Calculated properties

Sc3RhCu2, (10-10) thin film, ~8 Å slab cut parallel to {211} of the cubic parent structure, with Au occupying the outermost Cu sites; DFT-HSE06; mean density of states in a window of roughly ±0.2 eV centred on E_F: 0.562 states/eV per atom
orthorhombic Mn4BeSn7 (Imm2), large pair separation; HSE03 (remark: doubtful); net μ_spin per cell: 26.64 Bohr magnetons
trigonal NaTl2CrCl6 (P-3m1), (10-10)-oriented surface, 6.0-Å-thick slab; DFT-PBEsol; EA: 4.08 eV
orthorhombic Hf2ZrIrAu2Al3 (Amm2), Zr-site Nb, site fraction 1/4; HISS; mean density of states in a window of roughly ±0.4 eV centred on E_F: 0.353 states/eV per atom
trigonal CoNiCu4 (P3m1); EAM (force field); lowest zone-center optical phonon frequency (negative if imaginary): 57.95 cm⁻¹
orthorhombic IrSbS (Pca21); TASK; computed minimum vertical band gap: 2.062 eV
rhombohedral SrHfP2 (R3m), (11-20)-oriented surface, 5.7-Å-thick slab; r2SCAN+SOC; IP: 3.63 eV
monoclinic GeBi4S7 (Cm), neutral Bi vacancy defect (site 4 of 4), 36 atoms per supercell, pure elements as reference; DFT-HSE06 (remark: doubtful: it includes the strain energy of another functional's geometry); E_form: 1.16 eV